Simulation summary

| Crystal | Space group | Theory | Voigt-Reuss-Hill Poisson ratio ν_VRH | Polycrystalline longitudinal elastic wave velocity v_l [km/s] | v_t (polycrystal) [km/s] | θ_D from elastic constants [K] |
|---|---|---|---|---|---|---|
| CaLaSi2 | Amm2 | GGA-PBEsol | 0.234 | 5.477 | 3.227 | 369.9 |
| RhIr7 | Fm-3m | GGA-PBEsol | 0.240 | 5.676 | 3.319 | 455.0 |
| Cu2TiPt | Cmmm | GGA-PBEsol | 0.357 | 4.805 | 2.268 | 319.7 |
| Ru2Nb | Fd-3m | GGA-PBEsol | 0.326 | 6.298 | 3.197 | 431.1 |
| Ga4ZrSc | F-43m | HSE06 | 0.204 | 5.639 | 3.439 | 438.0 |
| ordered Hf0.5Zr0.5Si | Amm2 | GGA-PBEsol | 0.241 | 5.993 | 3.501 | 450.1 |
| SnOs2Ti | Fm-3m | LDA | 0.299 | 5.423 | 2.903 | 389.9 |
| GaAuNi2 | Cmmm | GGA-PBEsol | 0.370 | 4.573 | 2.076 | 297.1 |
| IrTlCs2Cl6 | Fm-3m | GGA-PBEsol | 0.321 | 2.776 | 1.426 | 153.9 |
| Mn2AlIn3 | Fmmm | GGA-PBEsol | 0.236 | 4.774 | 2.807 | 345.9 |
| V2MoFe | Fm-3m | HSE06 | 0.274 | 7.171 | 4.004 | 568.5 |
| GaZnTiMg | Pmmm | GGA-PBEsol | 0.228 | 5.683 | 3.373 | 443.8 |
| RaRbF6 | Pm-3 | GGA-PBEsol | 0.310 | 3.011 | 1.580 | 203.4 |
| FePtIrTi | Pmmm | GGA-PBEsol | 0.247 | 5.145 | 2.984 | 412.8 |
| TaSi | P213 | r²SCAN | 0.277 | 5.603 | 3.111 | 411.1 |
| RuHf3CN3 | Pm-3m | GGA-PBEsol | 0.269 | 6.169 | 3.468 | 512.8 |